Calculations on Cs4Cl3F [Pm-3m] with LDA yield an E_form of -2.27 eV per atom.

With GGA-PBEsol, we obtain for Zn3STe2 [I-4m2] an E_form of -0.49 eV per atom.